formula & space group & functional & energy of formation [eV per atom] \\
\hline
sodium calcium silicide Na$_3$CaSi$_8$ & #115 & r2SCAN & 0.01 \\